Calculated properties

| Compound | Symmetry | System | Method | Remark | Electronic DOS in a window of about ±0.2 eV centered on the Fermi energy [states/eV per atom] |
|---|---|---|---|---|---|
| Ir2Cu3Al3 | P3m1 | - | HSE06 | - | 0.245 |
| CeNi2As2 | P4/nmm | (100)-oriented surface, 6.3-Å-thick slab | optPBE-vdW | - | 2.002 |
| CaNiIn2 | Cmcm | (001)-oriented surface, 7.5-Å-thick slab | HSE06 | doubtful | 0.516 |
| YScInAl | F-43m | (110) surface, 7.5 Å film | r2SCAN+SOC | - | 1.003 |